Simulation summary

| formula | space group | case | functional | work function [eV] | experimental value |
|---|---|---|---|---|---|
| Ag₂GaAl₆ | C2/m, no. 12 | (100) slab, t_film = 4.2 Å | WC | 4.4 | - |
| Y6GaAs2 | P-62m | (10-10) surface, 20.3 Å film | r²SCAN | 2.9 | - |
| Ta₂Mo | I4/mmm, no. 139 | (110) slab, t_film = 11.3 Å | rMS-RPBEl | 4.6 | - |
| Sc5ZrAu4 | P4/mmm | (101) surface, 9.8 Å film | r2SCAN+D3(BJ) | 3.8 | - |
| La₅PtZn₄ | P4/mmm, no. 123 | (110) slab, t_film = 10.4 Å | r2SCAN+SOC | 2.9 | - |
| Zr₂CoGa₃ | - | (10-10) film, ~9 Å thick, indexed on the ordered crystal's axes, outermost Ga replaced by Si | HSE | 3.6 | - |
| RhGe4 | P3121 | (10-10) surface, 3.6 Å film | r²SCAN | 4.7 | - |
| Pt₂AgZn₂ | P4/mbm, no. 127 | (100) slab, t_film = 3.7 Å | r2SCAN+SOC | 4.8 | - |
| rutile VO₂ | - | (110) slab, t_film = 6.4 Å | r²SCAN | 5.6 | VO2 (P21/c): work function = 4.81 eV |
| MgCo₄Ga₃ | R3̄m, no. 166 | (112̄0) slab, t_film = 10.1 Å | r²SCAN | 4.6 | - |
| MoPd₅ | Cmmm, no. 65 | (010) slab, t_film = 17.4 Å | DFT-LDA | 4.8 | - |
| La₃CoAl₃Si₂ | - | (10-10) film, ~12 Å thick, indexed on the ordered crystal's axes, outermost La replaced by Lu | r²SCAN | 3.5 | - |